First-principles data

With rev-vdW-DF2, we obtain for CH3CNHCH2 on the (0001) surface of ruthenium a shortest C–Ru bond length between adsorbate and surface of 2.06 angstrom, a shortest N–Ru bond length between adsorbate and surface of 2.19 angstrom, a longest intra-adsorbate C-N bond length of 1.47 angstrom and a C–C bond distance in the adsorbate of 1.51 angstrom.